| Formula | Space group | Case | Method | Remark | Result |
|---|---|---|---|---|---|
| RhCl2 adsorbed on the Al/Rh termination of RhAl(110) | - | - | optB88-vdW//rev-vdW-DF2 | the same calculation in rev-vdW-DF2 missed its lab check | formation energy relative to Rh(s), HCl(g) and H2(g) -1.78 eV |
| Al(C2H5)Cl2 adsorbed on the Al/Co termination of CoAl(110) | - | - | rev-vdW-DF2 | some starts fell apart, so it may be short-lived | adsorption-induced change in zero-point energy 0 eV; adsorbate net charge from Bader charge analysis -0.13 e; adsorption-induced work function change at a coverage of one adsorbate per 0.91 nm² 0.16 eV; highest adsorbate normal-mode frequency (harmonic approximation) 2983 cm^-1 |
| low-density amorphous SiO2 | - | one CH4 molecule, lowest-energy solute site in one amorphous cell, centred 3.2 Å from the nearest atom of the solute-free host, minimum solute–host separation r(H–O) = 2.68 Å | r²SCAN on r²SCAN+rVV10 geometries | not checked against measurements; the glass is a bond-switching model | incorporation energy E_inc (free-gas reference, negative means bound) -0.07 eV |
| elementary step SiH3N(CH3)2* → N(CH3)2* + SiH3* on the Ru/Si-terminated (110) surface of RuSi in the CsCl structure type | - | - | rev-vdW-DF2 | this method missed its lab check; the saddle has no imaginary mode on a rigid slab; it probably has a faster way to split | barrier height from the adsorbed reactant to the transition state 1.11 eV; TS energy vs. gas-phase reactant -1.00 eV |
| wurtzite GaN doped with 8.33% La on the cation sites | - | (0001)-oriented film at +3% biaxial strain, single Ga44La4N48 special quasirandom structure | DFT (r2SCAN) | the same calculation in r2SCAN+rVV10 missed its lab check | high-frequency dielectric constant perpendicular to the c axis 6.08; ε∞ parallel to c 5.99 |
| amorphous Ga-Zn oxide (Ga:Zn = 1:2) | - | Zn atom (bonded to 4 O at 1.87 to 2.09 Å), defect-free, quenched sample 1 | HSE06 on r²SCAN geometries | such values missed their lab check; a learned potential made the glass | nuclear quadrupole coupling constant C_Q of ⁶⁷Zn -26.1 MHz |
| monoclinic HfO2 | P21/c | interstitial As | r²SCAN with HSE06 band edges | a lower state may be missing | ZPL (h⁺ capture at q = -3) 4.00 eV; lattice relaxation energy for hole capture by the -3 charge state 1.02 eV; mean energy of the phonons coupled to hole capture by a centre of charge -3 49 meV; lower limit of the Huang-Rhys parameter for hole capture at q = -3 20.7; classical hole capture barrier from the configuration coordinate diagram (initial charge -3) 2.18 eV; 300 K emission peak width (FWHM) for capture of a VBM hole by the -3 charge state 0.61 eV |
| sinoite (Si2N2O) | - | substitutional B on the Si site, charge 0, spin 1/2, about C1 symmetry, nucleus: Si with 1 O at 1.61 Å and 3 N at 1.69 to 1.81 Å, 1.81 Å from the atom with the most spin, mean of 2 alike | PBEsol on HSE06 geometries | the isotropic part lacks core polarization | isotropic HFCC of ²⁹Si 17.7 MHz; axial component b of the ²⁹Si hyperfine tensor (A∥ = a + 2b) 0.20 MHz |
| Pt(111) (clean surface) | - | HfCl4 adsorbed on a full inhibitor layer of acetylacetone (enol) (bound by Hacac → C5H7O2* + ½ H2; 2.4 per nm²), A = 1.67 nm² per cell | r²SCAN+rVV10 | - | shortest distance from the molecule's Cl to the surface's Pt 2.65 Å; shortest distance from the molecule's Hf to an inhibitor's O 2.12 Å; height of the precursor's Hf relative to the undisturbed layer's topmost non-H atom 0.9 Å; net Bader charge of the adsorbed molecule -0.02 e |
| Hf in place of Al at the 180° domain wall on (10-10) in wurtzite AlN | - | the zigzag inversion boundary IDB*, at +2% biaxial strain across the polar axis, charge +1, one defect per 93 Å² of wall | r²SCAN+rVV10 | not checked against measurements; uncorrected for its images' field, which can attract the wall | trapping energy of the defect at the domain wall, positive if attractive 0.067 eV; absolute energy difference between the two domains 0.000 eV |
| 4H-SiC | - | vacancy-Cl pair (V_Si–Cl_C), 4H, charge state +2, S = 3/2, hexagonal Si and quasi-cubic C sites, approximately Cs symmetry | r²SCAN on HSE06 geometries | a state with opposed spins is lower; the ground state is unsure | N↑ − N↓ summed over all C atoms 2.81 electrons; N↑ − N↓ summed over all Cl atoms 0.06 electrons; N↑ − N↓ summed over all Si atoms 0.13 electrons |
| H⁻ production by DEA to gas-phase BHCl2 with BCl2 as the neutral fragment | - | - | B2GP-PLYP-D3(BJ)//ωB97X-D3(BJ) | not checked against measurements | thermochemical threshold Eth(0 K) 3.87 eV |